Simulation summary

Ba2ZnHgO4 (space group P2/m), 1 + 1 superlattice by DFT-PBEsol → E_form -1.83 eV per atom
HgAsP (space group Pmma), 1 + 1 superlattice by DFT-PBEsol (remark: doubtful) → mean atomic volume 22.1 Å³ per atom
SrCaAg (space group Cmcm) by DFT-PBEsol → E_form -0.14 eV per atom
KRuO3 (space group Pm-3m) by RPA@r²SCAN → E_form -1.21 eV per atom